First-principles data

When a vacancy–Si defect pair (v(N)–Si(Al)) in aluminum nitride (charge +1, spin 1/2, about Cs symmetry, nucleus: Al with 4 N at 1.88 to 1.90 Å, 6.3 Å from the atom with the most spin, mean of 2 alike) is calculated with r2SCAN on HSE06 geometries (remark: the isotropic part lacks core polarization), the isotropic ²⁷Al hyperfine coupling a is 13.1 MHz and the axial ²⁷Al hyperfine coupling b (A∥ = a + 2b) is 1.32 MHz. We ran PBEsol on HSE06 geometries on Mn on Al's site in alpha-Al2O3 (R-3c) (charge +1, spin 3/2, about C3 symmetry, nucleus: Al with 6 O at 1.85 to 1.96 Å, 3.28 Å from the atom with the most spin, mean of 3 alike) (remark: the isotropic part lacks core polarization) and found that its isotropic ²⁷Al hyperfine coupling a is 2.61 MHz and its axial ²⁷Al hyperfine coupling b (A∥ = a + 2b) is 0.76 MHz.